Calculated properties

crystal & theory & remark & result \\
\hline
barium selenide (100) on a MgSe$_2$(100) substrate & r2SCAN+rVV10 & - & W$_{sep}$ 0.555 J m⁻²; d$_{min}$ (film–substrate) 3.06 angstrom; interfacial dipole -1.60 eV \\
Ti$_2$AlC(0001) on a niobium tetratelluride (111) substrate & r2SCAN+rVV10 & - & W$_{sep}$ 3.12 J m⁻²; d$_{min}$ (film–substrate) 2.66 angstrom; CPD 0.240 eV \\
HfRu(110) on a disilicon dinitride oxide (010) substrate & r2SCAN+rVV10 & this method failed a lab check: work of separation & W$_{sep}$ 3.03 J m⁻² \\
Cmcm Gd3NbO7(111) on I-42d CuAlS2(101) & r2SCAN+rVV10 & - & W$_{sep}$ 1.87 J m⁻²; d$_{min}$ (film–substrate) 1.73 angstrom \\